Simulation summary

Q: What does DFT-r2SCAN give for Au2Pt15La2 (R-3m)?
A: The ħω_p is 3.44 eV, the Fermi-surface rms average of v_F is 3.52 ×10⁵ m/s, the λ × ρ_0 is 16.2 ×10⁻¹⁶ Ω m², the plasma frequency along the direction where it is lowest is 3.26 eV, the max. plasma freq. is 3.78 eV and the resistivity–mean free path product along the best axis is 13.5 ×10⁻¹⁶ Ω m².

Task: estimate the DFT-r2SCAN result for Cr4ZnSe8 (F-43m).
Answer: ħω_p 0.73 eV, Fermi-surface rms average of v_F 1.88 ×10⁵ m/s, λ × ρ_0 238 ×10⁻¹⁶ Ω m² and transport spin polarization P_t 71 %

Task: estimate the DFT-r2SCAN result for HfZrTiNi3PdAs4 (Pm).
Answer: ħω_p 0.89 eV, Fermi-surface rms average of v_F 1.94 ×10⁵ m/s, λ × ρ_0 129 ×10⁻¹⁶ Ω m², plasma frequency along the direction where it is lowest 0.60 eV, max. plasma freq. 1.12 eV and resistivity–mean free path product along the best axis 81.9 ×10⁻¹⁶ Ω m²

Q: What does DFT-r2SCAN give for Cu10HfSr (Pmmm)?
A: The ħω_p is 4.86 eV, the Fermi-surface rms average of v_F is 5.48 ×10⁵ m/s, the λ × ρ_0 is 12.3 ×10⁻¹⁶ Ω m², the plasma frequency along the direction where it is lowest is 3.83 eV, the max. plasma freq. is 6.39 eV and the resistivity–mean free path product along the best axis is 7.57 ×10⁻¹⁶ Ω m².

Q: What does DFT-r2SCAN give for AgNi9Ta2 (P4/mmm)?
A: The ħω_p is 2.64 eV, the Fermi-surface rms average of v_F is 3.63 ×10⁵ m/s, the λ × ρ_0 is 27.5 ×10⁻¹⁶ Ω m², the plasma frequency along the direction where it is lowest is 1.90 eV, the max. plasma freq. is 2.94 eV and the resistivity–mean free path product along the best axis is 21.7 ×10⁻¹⁶ Ω m².

Q: What does DFT-r2SCAN give for AuPd6Ti2 (C2/m)?
A: The ħω_p is 2.97 eV, the Fermi-surface rms average of v_F is 2.58 ×10⁵ m/s, the λ × ρ_0 is 17.7 ×10⁻¹⁶ Ω m², the plasma frequency along the direction where it is lowest is 2.68 eV, the max. plasma freq. is 3.37 eV and the resistivity–mean free path product along the best axis is 15.5 ×10⁻¹⁶ Ω m².

Q: What does DFT-r2SCAN give for AlTa3 (Pm-3n)?
A: The ħω_p is 4.58 eV, the Fermi-surface rms average of v_F is 3.20 ×10⁵ m/s and the λ × ρ_0 is 8.07 ×10⁻¹⁶ Ω m².

Task: estimate the DFT-r2SCAN result for Ag3Pd12Mn (P4/mmm).
Answer: ħω_p 5.44 eV, Fermi-surface rms average of v_F 4.32 ×10⁵ m/s, λ × ρ_0 9.32 ×10⁻¹⁶ Ω m², plasma frequency along the direction where it is lowest 5.30 eV, max. plasma freq. 5.51 eV and resistivity–mean free path product along the best axis 9.16 ×10⁻¹⁶ Ω m²

Task: estimate the DFT-r2SCAN result for YZn2Ge2 (Cmcm).
Answer: ħω_p 4.88 eV, Fermi-surface rms average of v_F 8.05 ×10⁵ m/s, λ × ρ_0 17.8 ×10⁻¹⁶ Ω m², plasma frequency along the direction where it is lowest 3.34 eV, max. plasma freq. 5.63 eV and resistivity–mean free path product along the best axis 14.1 ×10⁻¹⁶ Ω m²

Q: What does DFT-r2SCAN give for IrRh2CoLa8 (P2/m)?
A: The ħω_p is 2.54 eV, the Fermi-surface rms average of v_F is 3.13 ×10⁵ m/s, the λ × ρ_0 is 25.5 ×10⁻¹⁶ Ω m², the plasma frequency along the direction where it is lowest is 2.46 eV, the max. plasma freq. is 2.65 eV and the resistivity–mean free path product along the best axis is 23.9 ×10⁻¹⁶ Ω m².

Q: What does DFT-r2SCAN give for AlAg11Ca (C2/m)?
A: The ħω_p is 5.65 eV, the Fermi-surface rms average of v_F is 8.80 ×10⁵ m/s, the λ × ρ_0 is 14.3 ×10⁻¹⁶ Ω m², the plasma frequency along the direction where it is lowest is 5.07 eV, the max. plasma freq. is 6.00 eV and the resistivity–mean free path product along the best axis is 12.7 ×10⁻¹⁶ Ω m².

Q: What does DFT-r2SCAN give for Pt4TaY2Si3 (P-4m2)?
A: The ħω_p is 2.79 eV, the Fermi-surface rms average of v_F is 3.33 ×10⁵ m/s, the λ × ρ_0 is 23.8 ×10⁻¹⁶ Ω m², the plasma frequency along the direction where it is lowest is 1.98 eV, the max. plasma freq. is 3.11 eV and the resistivity–mean free path product along the best axis is 19.5 ×10⁻¹⁶ Ω m².

Q: What does DFT-r2SCAN give for LaNiCuSn2 (P4/nmm)?
A: The ħω_p is 4.28 eV, the Fermi-surface rms average of v_F is 5.47 ×10⁵ m/s, the λ × ρ_0 is 15.4 ×10⁻¹⁶ Ω m², the plasma frequency along the direction where it is lowest is 3.33 eV, the max. plasma freq. is 4.69 eV and the resistivity–mean free path product along the best axis is 13.0 ×10⁻¹⁶ Ω m².

Q: What does DFT-r2SCAN give for AuMn4Ti5 (P4/mmm)?
A: The ħω_p is 3.60 eV, the Fermi-surface rms average of v_F is 3.14 ×10⁵ m/s, the λ × ρ_0 is 13.2 ×10⁻¹⁶ Ω m², the plasma frequency along the direction where it is lowest is 3.32 eV, the max. plasma freq. is 3.73 eV and the resistivity–mean free path product along the best axis is 12.2 ×10⁻¹⁶ Ω m².

Q: What does DFT-r2SCAN give for Au3PtTi8 (P4/mmm)?
A: The ħω_p is 3.53 eV, the Fermi-surface rms average of v_F is 4.29 ×10⁵ m/s, the λ × ρ_0 is 18.0 ×10⁻¹⁶ Ω m², the plasma frequency along the direction where it is lowest is 2.07 eV, the max. plasma freq. is 4.07 eV and the resistivity–mean free path product along the best axis is 13.8 ×10⁻¹⁶ Ω m².

Q: What does DFT-r2SCAN give for Mg6SrBa5 (Immm)?
A: The ħω_p is 3.09 eV, the Fermi-surface rms average of v_F is 4.37 ×10⁵ m/s, the λ × ρ_0 is 23.8 ×10⁻¹⁶ Ω m², the plasma frequency along the direction where it is lowest is 3.03 eV, the max. plasma freq. is 3.13 eV and the resistivity–mean free path product along the best axis is 22.8 ×10⁻¹⁶ Ω m².

Task: estimate the DFT-r2SCAN result for Sn3Ti2Hf3 (P63/mcm).
Answer: ħω_p 2.27 eV, Fermi-surface rms average of v_F 2.82 ×10⁵ m/s, λ × ρ_0 28.7 ×10⁻¹⁶ Ω m², plasma frequency along the direction where it is lowest 1.99 eV, max. plasma freq. 2.75 eV and resistivity–mean free path product along the best axis 21.1 ×10⁻¹⁶ Ω m²

Q: What does DFT-r2SCAN give for In3ZnCa (I4mm)?
A: The ħω_p is 4.84 eV, the Fermi-surface rms average of v_F is 11.2 ×10⁵ m/s, the λ × ρ_0 is 25.0 ×10⁻¹⁶ Ω m², the plasma frequency along the direction where it is lowest is 2.79 eV, the max. plasma freq. is 5.59 eV and the resistivity–mean free path product along the best axis is 19.3 ×10⁻¹⁶ Ω m².

Q: What does DFT-r2SCAN give for AuAg3Sr (I4mm)?
A: The ħω_p is 5.26 eV, the Fermi-surface rms average of v_F is 7.79 ×10⁵ m/s, the λ × ρ_0 is 15.4 ×10⁻¹⁶ Ω m², the plasma frequency along the direction where it is lowest is 4.86 eV, the max. plasma freq. is 5.98 eV and the resistivity–mean free path product along the best axis is 11.8 ×10⁻¹⁶ Ω m².

Q: What does DFT-r2SCAN give for AlIn5Ca (P4/mmm)?
A: The ħω_p is 6.55 eV, the Fermi-surface rms average of v_F is 11.1 ×10⁵ m/s, the λ × ρ_0 is 13.4 ×10⁻¹⁶ Ω m², the plasma frequency along the direction where it is lowest is 6.45 eV, the max. plasma freq. is 6.60 eV and the resistivity–mean free path product along the best axis is 13.2 ×10⁻¹⁶ Ω m².

Task: estimate the DFT-r2SCAN result for VMoB4 (Immm).
Answer: ħω_p 5.55 eV, Fermi-surface rms average of v_F 4.87 ×10⁵ m/s, λ × ρ_0 8.37 ×10⁻¹⁶ Ω m², plasma frequency along the direction where it is lowest 5.32 eV, max. plasma freq. 5.72 eV and resistivity–mean free path product along the best axis 7.45 ×10⁻¹⁶ Ω m²

Task: estimate the r2SCAN+rVV10 result for Y6RhAs2 (P-62m).
Answer: ħω_p 2.01 eV, Fermi-surface rms average of v_F 3.18 ×10⁵ m/s, λ × ρ_0 40.9 ×10⁻¹⁶ Ω m², plasma frequency along the direction where it is lowest 1.37 eV, max. plasma freq. 2.90 eV and resistivity–mean free path product along the best axis 21.1 ×10⁻¹⁶ Ω m²

Q: What does DFT-r2SCAN give for Ir6MnV (P4/mmm)?
A: The ħω_p is 5.10 eV, the Fermi-surface rms average of v_F is 4.22 ×10⁵ m/s, the λ × ρ_0 is 9.04 ×10⁻¹⁶ Ω m², the plasma frequency along the direction where it is lowest is 4.70 eV, the max. plasma freq. is 5.28 eV and the resistivity–mean free path product along the best axis is 8.44 ×10⁻¹⁶ Ω m².

Q: What does DFT-r2SCAN give for Y4CaS4 (C2/m)?
A: The ħω_p is 2.78 eV, the Fermi-surface rms average of v_F is 3.62 ×10⁵ m/s, the λ × ρ_0 is 24.6 ×10⁻¹⁶ Ω m², the plasma frequency along the direction where it is lowest is 2.43 eV, the max. plasma freq. is 3.13 eV and the resistivity–mean free path product along the best axis is 19.1 ×10⁻¹⁶ Ω m².